Task: estimate the r2SCAN+U shifted to the HSE06 gap result for Na3Fe2O6 [C2].
Answer: RI (long-wavelength limit) 2.42, ε$_∞$ 5.87, real refractive index (589 nm) 2.78, long-wavelength refractive-index anisotropy 0.507, birefringence value (Δn) at λ = 589 nm 1.042 and photon energy at which the direct absorption coefficient reaches 1 μm⁻¹ 1.88 eV